Formula  Space group  Case  Method  Remark  Result
YMoN3  Cmcm  -  HSE  -  min. optical phonon freq. at Γ (imag. as negative) 94.96 cm^-1
Ti3Zn2Ga  P4/mmm  -  GGA-PBEsol  -  min. optical phonon freq. at Γ (imag. as negative) 107.6 cm^-1
SeS  P1  biaxial ε∥ = +1.5%, (010) plane  r2SCAN+D3(BJ)  doubtful: it relaxed to a cell whose proportions differ from the given one's by over 8%  min. optical phonon freq. at Γ (imag. as negative) 65.22 cm^-1
MgCd2Se2Te  Imm2  -  PET-OMat-S (machine-learned potential)  -  min. optical phonon freq. at Γ (imag. as negative) 42.87 cm^-1
SrMgO2  P3121  with the lattice vectors of BaMgO2  GGA-PBEsol  -  min. optical phonon freq. at Γ (imag. as negative) 54.70 cm^-1; average high-frequency dielectric constant 3.410; mean long-wavelength refractive index 1.847; birefringence (ne − no) 0.018
B3N2Sb  P3m1  -  r²SCAN  -  min. optical phonon freq. at Γ (imag. as negative) 97.38 cm^-1
InGa2AlSb4  Amm2  biaxial ε∥ = -2%, (100) plane  r²SCAN  -  min. optical phonon freq. at Γ (imag. as negative) 35.02 cm^-1
Fe2Co3Si  P-3m1  -  r²SCAN  -  min. optical phonon freq. at Γ (imag. as negative) 207.9 cm^-1
Li2Nb2Se3S  P3m1  -1.5% uniaxial strain along [11-20]  r²SCAN  -  min. optical phonon freq. at Γ (imag. as negative) 47.68 cm^-1
Hf2TiMnAl3  P6mm  uniaxial ε_[11-20] = +2%, ε⊥ = 0  GGA-PBEsol  -  min. optical phonon freq. at Γ (imag. as negative) 107.8 cm^-1
HfZrTi2P2  I4mm  -  GGA-PBEsol  -  min. optical phonon freq. at Γ (imag. as negative) 127.8 cm^-1
Ag2AuIn  P4/mmm  -  MACE-MPA-0 (machine-learned potential)  -  min. optical phonon freq. at Γ (imag. as negative) 61.67 cm^-1